Formula & Space group & Case & Functional & Result \\
\hline
Al₄GeSiS₁₀ & #31 & under biaxial strain of +1.6% in the (001) plane & DFT-PBE & longest distance from Al to its first shell of neighbours 2.626 Å; strain normal to the (001) plane -1.082 % \\
Al₂Ga & #15 & external pressure of 8 GPa & DFT-PBEsol & longest distance from Al to its first shell of neighbours 2.814 Å; change in volume -8.420 % \\
MoAl & Cmmm & +4.5% uniaxial strain along [100] & DFT-r2SCAN & longest distance from Al to its first shell of neighbours 3.427 Å; mean transverse strain -1.660 % \\
monoclinic NbAlO₄ & - & under biaxial strain of +4.5% in the (100) plane & DFT-PBE & longest distance from Al to its first shell of neighbours 2.048 Å; strain normal to the (100) plane -3.365 % \\
InAl3As4 & Amm2 & -1% biaxial strain in the (010) plane & DFT-PBEsol & longest distance from Al to its first shell of neighbours 2.492 Å; strain normal to the (010) plane 0.693 % \\
AlCuRuNb & #47 & under biaxial strain of +1.6% in the (001) plane & DFT-r2SCAN & longest distance from Al to its first shell of neighbours 2.686 Å; strain normal to the (001) plane -1.076 % \\
Al₄PAs₂Sb & #25 & under uniaxial strain of +1% in the [001] direction & DFT-PBEsol & longest distance from Al to its first shell of neighbours 2.615 Å; mean transverse strain -0.330 % \\
Al₃B₅As₈ & #8 & under biaxial strain of +1% in the (010) plane & DFT-r2SCAN & longest distance from Al to its first shell of neighbours 2.508 Å; strain normal to the (010) plane -0.450 % \\
AlScGa₂O₆ & #1 & under biaxial strain of +1% in the (100) plane & DFT-PBEsol & longest distance from Al to its first shell of neighbours 2.075 Å; strain normal to the (100) plane -1.059 % \\
Ga3AlN4 & Pm & -3% biaxial strain in the (001) plane & DFT-PBE & longest distance from Al to its first shell of neighbours 1.896 Å; strain normal to the (001) plane 1.911 % \\
AlGa₂InP₄ & #6 & under biaxial strain of +0.5% in the (010) plane & DFT-PBE & longest distance from Al to its first shell of neighbours 2.442 Å; strain normal to the (010) plane -0.281 % \\
Al₂NiCo & #65 & under biaxial strain of +1% in the (001) plane & DFT-PBEsol & longest distance from Al to its first shell of neighbours 2.944 Å; strain normal to the (001) plane -1.081 % \\
SrAl2HfO6 & Imm2 & +2% biaxial strain in the (100) plane & DFT-PBE & longest distance from Al to its first shell of neighbours 2.149 Å; strain normal to the (100) plane -1.124 % \\
AlSc₅N₆ & #12 & under biaxial strain of +1% in the (001) plane & DFT-PBE & longest distance from Al to its first shell of neighbours 2.196 Å; strain normal to the (001) plane -0.419 % \\
AlGa₇P₆Sb₂ & #6 & under biaxial strain of -1% in the (001) plane & DFT-PBEsol & longest distance from Al to its first shell of neighbours 2.561 Å; strain normal to the (001) plane 0.753 % \\
gamma-AlH₃ & - & under biaxial strain of -1.5% in the (010) plane & DFT-PBEsol & longest distance from Al to its first shell of neighbours 1.773 Å; strain normal to the (010) plane 0.809 % \\
AlB₃N₄ & #44 & external pressure of 1 GPa & PBE+D3(BJ) & longest distance from Al to its first shell of neighbours 1.696 Å; change in volume -2.797 % \\
AlIn₃Sb₃As & #47 & - & DFT-PBE & longest distance from Al to its first shell of neighbours 2.941 Å \\
AlVAs2I2 & Amm2 & +3% uniaxial strain along [100] & PBE+D3(BJ) & longest distance from Al to its first shell of neighbours 2.550 Å; mean transverse strain -0.012 % \\
AlIn₄N₅ & #12 & under biaxial strain of -2% in the (001) plane & DFT-PBEsol & longest distance from Al to its first shell of neighbours 2.173 Å; strain normal to the (001) plane 1.612 % \\
Ga6AlP2As5 & Cm & -0.5% uniaxial strain along [100] & DFT-PBE & longest distance from Al to its first shell of neighbours 2.476 Å; mean transverse strain 0.145 % \\
Al₄PSb₂As & #25 & external pressure of 4 GPa & DFT-PBEsol & longest distance from Al to its first shell of neighbours 2.584 Å; change in volume -5.368 % \\
AlGaAsSb & #25 & under biaxial strain of -2% in the (001) plane & DFT-PBE & longest distance from Al to its first shell of neighbours 2.644 Å; strain normal to the (001) plane 1.774 % \\
AlGa₂In₃P₆ & #8 & under biaxial strain of +0.75% in the (001) plane & DFT (LDA) & longest distance from Al to its first shell of neighbours 2.424 Å; strain normal to the (001) plane -0.725 % \\